Computed values

ωB97M-V/SMD//B3LYP-D4 predicts that the fourth transition state in the aqueous cleavage of the Si-N bond of SiF3-N(SiH3)2 (a cluster model of silicon nitride) by HO2⁻ (keeping its O-O bond) (3 further explicit waters, etchant at 1 mol/L, associative path; at this point: Si-N breaks) has a Si-N Wiberg bond order (bond to the leaving group) of 0.16, an intrinsic atomic orbital charge on the central Si of 1.95 e and an intrinsic atomic orbital charge on the leaving N of -1.13 e.

ωB97M-V/SMD//B3LYP-D4 gives the second intermediate in the aqueous cleavage of the Si-N bond of Si(OSiH3)2(OH)-NHSiH3 (a cluster model of silicon oxynitride) by water (3 further explicit waters, in pure water, associative path; at this point: adduct) a Si-N Wiberg bond order (bond to the leaving group) of 0.66, an intrinsic atomic orbital charge on the central Si of 1.81 e and an intrinsic atomic orbital charge on the leaving N of -1.14 e.

ωB97M-V/SMD//B3LYP-D4 gives the first intermediate in the aqueous cleavage of the Si-N bond of Si(NHSiH3)(OH)2-NHSiH3 (a cluster model of silicon nitride) by HF with H3O⁺ (3 further explicit waters, etchant at 1 mol/L, its parts already together, associative path; at this point: adduct) a Si-N Wiberg bond order (bond to the leaving group) of 0.78, an intrinsic atomic orbital charge on the central Si of 1.84 e, an intrinsic atomic orbital charge on the leaving N of -1.19 e and a Si-F Wiberg bond order (new bond) of 0.47.

ωB97M-V/SMD//B3LYP-D4 gives the third transition state in the aqueous cleavage of the Si-N bond of SiF2-NH in the ring SiF2NH(SiH2NH)2 (a cluster model of silicon nitride) by HF with H3O⁺ (3 further explicit waters, etchant at 1 mol/L, its parts already together, associative path; at this point: Si-N breaks) a Si-N Wiberg bond order (bond to the leaving group) of 0.14, an intrinsic atomic orbital charge on the central Si of 2.03 e and an intrinsic atomic orbital charge on the leaving N of -1.00 e.

ωB97M-V/SMD//B3LYP-D4 gives the sixth transition state in the aqueous cleavage of the Si-N bond of Si(NH2)2(OH)-N(SiH3)2 (a cluster model of silicon nitride) by water (helped by H3PO4) (3 further explicit waters, etchant at 1 mol/L, associative path; at this point: Si-O forms) a Si-N Wiberg bond order (bond to the leaving group) of 0.67, an intrinsic atomic orbital charge on the central Si of 1.77 e, an intrinsic atomic orbital charge on the leaving N of -1.33 e and a Si-O Wiberg bond order (forming bond) of 0.16.

ωB97M-V/SMD//B3LYP-D4 predicts that the second transition state in the aqueous cleavage of the Si-N bond of Si(NHSiH3)3-NH2 (a cluster model of silicon nitride) by HF with acetic acid (3 further explicit waters, etchant at 1 mol/L, its parts already together, associative path; at this point: Si-N breaks) has a Si-N Wiberg bond order (bond to the leaving group) of 0.13, an intrinsic atomic orbital charge on the central Si of 1.81 e and an intrinsic atomic orbital charge on the leaving N of -0.83 e.

ωB97M-V/SMD//B3LYP-D4 predicts that the second transition state in the aqueous cleavage of the Si-N bond of Si(NH2)3-NH2 (a cluster model of silicon nitride) by water (3 further explicit waters, in pure water, associative path; at this point: Si-N breaks) has a Si-N Wiberg bond order (bond to the leaving group) of 0.11, an intrinsic atomic orbital charge on the central Si of 1.79 e and an intrinsic atomic orbital charge on the leaving N of -0.85 e.

ωB97M-V/SMD//B3LYP-D4 gives the fifth intermediate in the aqueous cleavage of the Si-N bond of Si(NH2)2F-NHSiH3 (a cluster model of silicon nitride) by HF2⁻ (2 further explicit waters, etchant at 1 mol/L, associative path; at this point: adduct) a Si-N Wiberg bond order (bond to the leaving group) of 0.36, an intrinsic atomic orbital charge on the central Si of 1.85 e and an intrinsic atomic orbital charge on the leaving N of -0.93 e.